compound & symmetry & system & functional & result & observed \\
\hline
ZrTa3C3As2 & P2/m & - & DFT-r2SCAN & mass density 9.98 g cm⁻³; E$_{compound}$ − E$_{competing}$ phases 136 meV per atom; cohesion energy 7.10 eV atom⁻¹; DOS at the Fermi level 0.29 per eV per atom & - \\
CaMg2Te3 & Pnnm & - & r2SCAN+rVV10 & mass density 3.98 g cm⁻³; E$_{compound}$ − E$_{competing}$ phases 70 meV per atom; cohesion energy 3.47 eV atom⁻¹ & - \\
hexagonal LiY$_5$Al$_3$ & No. 193 & - & DFT-r2SCAN & mass density 3.81 g cm⁻³; E$_{compound}$ − E$_{competing}$ phases 34 meV per atom; cohesion energy 3.98 eV atom⁻¹; DOS at the Fermi level 0.69 per eV per atom & - \\
NaCu9 & P-3 & - & r2SCAN+rVV10 & mass density 6.73 g cm⁻³; E$_{compound}$ − E$_{competing}$ phases 65 meV per atom; cohesion energy 3.77 eV atom⁻¹; DOS at the Fermi level 0.30 per eV per atom & - \\
tetragonal TaV$_4$W$_{17}$PbAs & No. 107 & - & DFT-r2SCAN & mass density 16.07 g cm⁻³; E$_{compound}$ − E$_{competing}$ phases 85 meV per atom; cohesion energy 7.03 eV atom⁻¹; DOS at the Fermi level 0.47 per eV per atom & - \\
monoclinic Zn$_2$InAl$_3$Se$_8$ & No. 5 & - & r2SCAN+rVV10 & mass density 4.66 g cm⁻³; E$_{compound}$ − E$_{competing}$ phases 18 meV per atom; cohesion energy 3.67 eV atom⁻¹ & - \\
YZrRe3Os & R3m & - & DFT-r2SCAN & mass density 14.43 g cm⁻³; cohesion energy 7.05 eV atom⁻¹; DOS at the Fermi level 0.88 per eV per atom & - \\
trigonal Sc$_2$Au$_2$B$_3$ & No. 164 & no spin & DFT-r2SCAN & mass density 9.28 g cm⁻³; cohesion energy 5.44 eV atom⁻¹; DOS at the Fermi level 0.325 per eV per atom & - \\
monoclinic Mg$_4$TiTaN$_6$ & No. 5 & - & DFT-r2SCAN & mass density 5.58 g cm⁻³; E$_{compound}$ − E$_{competing}$ phases 72 meV per atom; cohesion energy 5.26 eV atom⁻¹; DOS at the Fermi level 0.32 per eV per atom & - \\
RbBa3Sr4Ir4Ta4O24 & P-43m & - & DFT-r2SCAN & mass density 8.73 g cm⁻³; E$_{compound}$ − E$_{competing}$ phases 32 meV per atom; cohesion energy 6.15 eV atom⁻¹; DOS at the Fermi level 0.28 per eV per atom & - \\
monoclinic Cu$_{27}$Pb$_2$Sn$_{24}$Bi$_4$ & No. 12 & - & DFT-r2SCAN & mass density 8.58 g cm⁻³; E$_{compound}$ − E$_{competing}$ phases 38 meV per atom; cohesion energy 3.44 eV atom⁻¹; DOS at the Fermi level 0.36 per eV per atom & - \\
monoclinic Li$_5$Ru$_4$O$_{12}$ & No. 10 & - & DFT-r2SCAN & mass density 4.77 g cm⁻³; E$_{compound}$ − E$_{competing}$ phases 41 meV per atom; cohesion energy 4.72 eV atom⁻¹ & - \\
orthorhombic TiNbAl$_2$ & No. 65 & - & DFT-r2SCAN & mass density 4.94 g cm⁻³; E$_{compound}$ − E$_{competing}$ phases 24 meV per atom; cohesion energy 4.99 eV atom⁻¹; DOS at the Fermi level 0.60 per eV per atom & - \\
orthorhombic Ag$_2$SnTe$_2$S & No. 36 & - & r2SCAN+rVV10 & mass density 5.80 g cm⁻³; E$_{compound}$ − E$_{competing}$ phases 70 meV per atom; cohesion energy 3.12 eV atom⁻¹ & - \\
NiPtGe3 & P-3m1 & - & DFT-r2SCAN & mass density 9.69 g cm⁻³; E$_{compound}$ − E$_{competing}$ phases 51 meV per atom; cohesion energy 4.64 eV atom⁻¹; DOS at the Fermi level 0.32 per eV per atom & - \\
trigonal Sr$_3$GdSn$_{12}$O$_{15}$N & No. 143 & - & DFT-r2SCAN & mass density 5.86 g cm⁻³; E$_{compound}$ − E$_{competing}$ phases 125 meV per atom; cohesion energy 4.74 eV atom⁻¹ & - \\
tetragonal Zr$_4$TiCN$_4$ & No. 87 & - & DFT-r2SCAN & mass density 6.78 g cm⁻³; E$_{compound}$ − E$_{competing}$ phases 42 meV per atom; cohesion energy 7.16 eV atom⁻¹; DOS at the Fermi level 0.34 per eV per atom & - \\
monoclinic Lu2O3 & C2/m & - & DFT-r2SCAN & mass density 10.28 g cm⁻³; E$_{compound}$ − E$_{competing}$ phases 43 meV per atom; cohesion energy 7.25 eV atom⁻¹ & Lu2O3 (Ia-3): density 9.41 g/cm³ \\
Zr3Sn2C2 & R-3m & - & DFT-r2SCAN & mass density 7.17 g cm⁻³; cohesion energy 6.28 eV atom⁻¹; DOS at the Fermi level 0.27 per eV per atom & - \\
orthorhombic Ni$_3$SnBi & No. 62 & - & r2SCAN+rVV10 & mass density 10.78 g cm⁻³; E$_{compound}$ − E$_{competing}$ phases 71 meV per atom; cohesion energy 4.20 eV atom⁻¹; DOS at the Fermi level 0.56 per eV per atom & - \\
triclinic Pr$_{10}$Ge$_6$O$_{27}$ & No. 1 & - & DFT-r2SCAN & mass density 6.30 g cm⁻³; E$_{compound}$ − E$_{competing}$ phases -7 meV per atom & - \\
Hf3Si4AsTe & Cmcm & - & DFT-r2SCAN & mass density 8.66 g cm⁻³; cohesion energy 5.45 eV atom⁻¹; DOS at the Fermi level 0.215 per eV per atom & - \\
trigonal Ti$_7$CdB$_{12}$Sb & No. 156 & - & DFT-r2SCAN & mass density 5.39 g cm⁻³; cohesion energy 6.23 eV atom⁻¹; DOS at the Fermi level 0.256 per eV per atom & - \\
Lu2Ge2O7 & C2/m & - & DFT-r2SCAN & mass density 6.76 g cm⁻³; E$_{compound}$ − E$_{competing}$ phases 28 meV per atom; cohesion energy 6.11 eV atom⁻¹ & - \\
trigonal Nb$_3$V$_9$Au$_6$C$_8$ & No. 143 & - & DFT-r2SCAN & mass density 10.30 g cm⁻³; cohesion energy 5.97 eV atom⁻¹; DOS at the Fermi level 0.549 per eV per atom & - \\
B-Ta$_2$O$_5$ & No. 15 & - & r2SCAN+rVV10 & mass density 8.87 g cm⁻³; E$_{compound}$ − E$_{competing}$ phases -132 meV per atom; cohesion energy 7.55 eV atom⁻¹ & Ta2O5 (phase not stated): density 8.2 g/cm³ (given as specific gravity), cohesive energy 7.16 eV per atom (atomization enthalpy at 298 K, from measured heats, thermochemical cycle) \\
rhombohedral Rb$_4$NaSnWO$_3$F$_9$ & No. 160 & - & DFT-r2SCAN & mass density 4.71 g cm⁻³; E$_{compound}$ − E$_{competing}$ phases -3 meV per atom; cohesion energy 4.53 eV atom⁻¹ & - \\
AgNi2AlO6 & C2/m & - & DFT-r2SCAN & mass density 5.09 g cm⁻³; E$_{compound}$ − E$_{competing}$ phases 13 meV per atom; cohesion energy 4.69 eV atom⁻¹ & - \\
tetragonal FeO & No. 119 & - & r2SCAN+U & mass density 4.98 g cm⁻³; E$_{compound}$ − E$_{competing}$ phases 69 meV per atom & FeO (wüstite, Fm-3m): density 5.9 g/cm³ \\
monoclinic YNbO$_4$ & No. 13 & - & DFT-r2SCAN & mass density 5.57 g cm⁻³; E$_{compound}$ − E$_{competing}$ phases -109 meV per atom; cohesion energy 7.11 eV atom⁻¹ & YNbO4 (C2/c): density 5.52 g/cm³ \\
hexagonal La$_3$WO$_6$Cl$_3$ & No. 176 & - & DFT-r2SCAN & mass density 6.34 g cm⁻³; E$_{compound}$ − E$_{competing}$ phases -38 meV per atom; cohesion energy 6.35 eV atom⁻¹ & - \\
rhombohedral Ti$_2$V$_2$Mn$_3$Co & No. 166 & - & DFT-r2SCAN & mass density 6.38 g cm⁻³; E$_{compound}$ − E$_{competing}$ phases 44 meV per atom; cohesion energy 4.35 eV atom⁻¹; DOS at the Fermi level 0.58 per eV per atom & - \\